Simulation summary

r²SCAN predicts that hexagonal DyAl₃C₃(20-21) surface in P6₃/mmc (remark: may be polar) has a surface formation energy of 2.0 J/m2.

r²SCAN gives the (10-10) surface of D024 HfPd3 in P63/mmc a surface formation energy of 2.0 J/m2.

r²SCAN predicts that the (0001) surface of Mg2GaSbO6 in R3 has a surface formation energy of 1.1 J/m2.

r²SCAN+rVV10 gives tetragonal La₂Y₂O(112) surface in P4/mmm a surface formation energy of 1.2 J/m2.

DFT-LDA predicts that hexagonal NdNi₆Ge₄(20-21) surface in P-6m2 (without spin polarization) has a surface formation energy of 1.6 J/m2.

r²SCAN+rVV10 predicts that hexagonal Y₃GaN₂(0001) surface in P6₃/mmc has a surface formation energy of 1.8 J/m2.

r²SCAN+rVV10 predicts that monoclinic Cu₂CdGeTe₂Se₂(11-1) surface in C2 (remark: may be polar) has a surface formation energy of 0.6 J/m2.

r²SCAN+rVV10 predicts that monoclinic BiScS₂(10-1) surface in C2/c has a surface formation energy of 0.6 J/m2.

r²SCAN gives the (201) surface of BaAs2P in C2/m a surface formation energy of 0.5 J/m2.

r²SCAN predicts that orthorhombic CaMgPd(100) surface in Pnma has a surface formation energy of 0.9 J/m2.

r²SCAN gives cubic PbMg₁₂Cd₃Te₁₆(211) surface in I-43m (remark: may be polar) a surface formation energy of 0.5 J/m2.

r²SCAN+rVV10 gives the (105) surface of CoCd4In7Sn4As16 in I-4 a surface formation energy of 0.8 J/m2.

r²SCAN predicts that tetragonal ZrCuSiP(001) surface in P4/nmm has a surface formation energy of 1.7 J/m2.

r²SCAN gives the (11-1) surface of K3LiPtO4 in C2/c a surface formation energy of 0.4 J/m2.

r²SCAN gives rhombohedral Zr₃Pt₄(3-2-12) surface in R-3 a surface formation energy of 1.7 J/m2.

r²SCAN predicts that monoclinic Y₁₅WO₁₈(O₂)₇(120) surface in Cm has a surface formation energy of 0.7 J/m2.